{"formula": "BiNbSe4", "sg": "Cmmm", "xc": "PBEsol", "E_form [eV/atom]": -0.27}
{"formula": "Mo2STe3", "sg": "P3m1", "xc": "LDA", "remark": "doubtful: it includes the strain energy of another functional's geometry", "E_form [eV/atom]": -0.45}
{"formula": "K2Ni3SiAs4", "sg": "C222", "xc": "PBE", "E_form [eV/atom]": -0.32}
{"formula": "Cd3In2SiO8", "sg": "Cm", "xc": "SevenNet-0 (machine-learned potential)", "E_form [eV/atom]": -1.38}
{"formula": "Ta2Al3", "sg": "P4/m", "xc": "PBEsol", "E_form [eV/atom]": -0.24, "observed": "Ta2Al3 (phase not stated): formation enthalpy -94.6 kJ/mol (298 K, Knudsen effusion mass spectrometry)"}
{"formula": "Ni4CuIn5", "sg": "P4/m", "xc": "LDA", "E_form [eV/atom]": -0.13}
{"formula": "ZrTa3C4", "sg": "C2/m", "xc": "r²SCAN", "E_form [eV/atom]": -0.82}
{"formula": "Zn6SeS2Te3", "sg": "P31m", "xc": "PET-OMat-S (machine-learned potential)", "E_form [eV/atom]": -0.57}